First-principles data

When CaO2TeTi (P3m1) is calculated with DFT-PBE, the lowest optical phonon at the zone centre (negative if imaginary) is 103.4 cm⁻¹.